Computed values

## monoclinic Ca4Pd4ZnCd (C2/m, monoclinic)
r2SCAN meta-GGA results
formation energy from the elements: -0.69 eV per atom

## monoclinic Ga3In2As4Sb (Cm, monoclinic)
r²SCAN+rVV10 results
formation energy from the elements: -0.34 eV per atom

## hexagonal YHfNi4Ga2 (P-6m2, hexagonal)
AM05 results
formation energy from the elements: -0.59 eV per atom

## tetragonal Ta2VC2Si (I4mm, tetragonal)
r²SCAN+SOC results
formation energy from the elements: -0.39 eV per atom

## trigonal AcScSeO6 (P312, trigonal)
DFT (PBEsol) results
formation energy from the elements: -2.34 eV per atom

## monoclinic ZnCd2Al3Bi3Se3 (Cm, monoclinic)
r²SCAN+D3(BJ)-ATM results
formation energy from the elements: -0.38 eV per atom

## tetragonal HfTi3Sn8 (P422, tetragonal)
DFT (PBEsol) results
formation energy from the elements: -0.27 eV per atom

## trigonal Mg6Au2Pd (P-3m1, trigonal)
DFT-LDA results
remark: doubtful: it includes the strain energy of another functional's geometry
formation energy from the elements: -0.46 eV per atom

## monoclinic Li2Ga2Se3Te (C2, monoclinic)
PET-MAD-S 1.6+D3(BJ) (machine-learned potential) results
formation energy from the elements: -0.98 eV per atom

## tetragonal Ta3Pb (P4/mmm, tetragonal)
HSE06 hybrid DFT results
formation energy from the elements: 0.13 eV per atom

## cubic TiCu2Zn (Fm-3m, cubic)
rev-vdW-DF2 results
remark: doubtful: it includes the strain energy of another functional's geometry
formation energy from the elements: -0.19 eV per atom

## tetragonal YTa2Ni2 (I4/mmm, tetragonal)
MACE-MPA-0 (machine-learned potential) results
formation energy from the elements: -0.15 eV per atom

## tetragonal CaZrGa (P4/nmm, tetragonal)
vdW-DF3-opt2 results
formation energy from the elements: -0.33 eV per atom

## orthorhombic CuAsS2 (Pnma, orthorhombic)
DFT-LDA results
remark: doubtful: it includes the strain energy of another functional's geometry
formation energy from the elements: -0.29 eV per atom

## tetragonal ZnCoB (P4/nmm, tetragonal)
HSE06 hybrid DFT results
remark: doubtful: it includes the strain energy of another functional's geometry
formation energy from the elements: 0.12 eV per atom

## MgZn6Te7 (R3m)
DFT (PBEsol) results
formation energy from the elements: -0.45 eV per atom